DFT results

Compound; Space group; Case; Functional; Result
trigonal NaAgCdSeS; P3m1; -1.5% strain applied along the [1-100] axis; hybrid DFT (HSE06); calculated smallest direct gap 0.702 eV
Ag4TeF2; I4/mmm; -; revPBE0; calculated smallest direct gap 4.315 eV
SrPbSCl2; P2/m; on the lattice of SrCaSCl2; hybrid DFT (HSE06); "calculated smallest direct gap 3.054 eV; directionally averaged hole effective mass (harmonic mean) 1.442 m_e"
BiTe2I4; P-1; -; GLLB-SC; calculated smallest direct gap 1.418 eV
trigonal Sr2MgSe3; P-3m1; -; DD-PBE0; calculated smallest direct gap 3.350 eV
orthorhombic lead metaniobate; Pmma; -; hybrid DFT (HSE06); calculated smallest direct gap 3.653 eV
BaZnAsF; P4/nmm; -; GW (G0W0 from r2SCAN); calculated smallest direct gap 1.162 eV
rhombohedral Cd2HfTiO6; R3; uniaxial [0001] strain of +3%, laterally clamped; DSH; calculated smallest direct gap 5.247 eV
triclinic C10H5ClS3; P-1; -; HSE06+D3; "calculated smallest direct gap 2.083 eV; directionally averaged hole effective mass (harmonic mean) 4.944 m_e"
monoclinic PdSBr; C2/m; -; hybrid DFT (HSE06); calculated smallest direct gap 1.818 eV
triclinic C23H25NO4; P-1; under 1 GPa pressure; SCC-DFTB+LJ (tight binding); calculated smallest direct gap 2.211 eV
trigonal In2GaSe2S; P3m1; -; rev-vdW-DF2; calculated smallest direct gap 0.316 eV
BaTa2Sb2O11; Cm; -; hybrid DFT (HSE06); calculated smallest direct gap 4.274 eV
Y3TaO7; Cmcm; -; DFT (r2SCAN); calculated smallest direct gap 4.114 eV
triclinic C4H6Cl10Ge4; P-1; -1% strain applied along the [010] axis; HISS; calculated smallest direct gap 6.011 eV
orthorhombic CsCaClBr2; Cmcm; -; hybrid DFT (HSE06); calculated smallest direct gap 6.084 eV
monoclinic gold(III) chloride; P2_1/c; under 2 GPa pressure; HSE06+D3; calculated smallest direct gap 2.525 eV
triclinic C6H8B2O4; P-1; -; r2SCAN+D3(BJ); calculated smallest direct gap 3.562 eV
AsCl3; R-3; at 1.5 GPa; GLLB-SC; calculated smallest direct gap 5.622 eV
Ba2TlPCl2; P-6m2; -0.75% uniaxial strain along [1-100]; rev-vdW-DF2; calculated smallest direct gap 0.482 eV
monoclinic C20H12F2N4O4; C2/c; +0.5% isotropic strain within the (100) plane; HSE06+D3(BJ); calculated smallest direct gap 2.512 eV
monoclinic Mg2Cd3ZnS6; P2/m; -; HSEsol; calculated smallest direct gap 1.858 eV
monoclinic ruthenium tetroxide; C2/c; -; GW (G0W0 from r2SCAN); calculated smallest direct gap 4.932 eV
monoclinic hafnium germanate; C2/m; -; DFT (LDA); calculated smallest direct gap 3.763 eV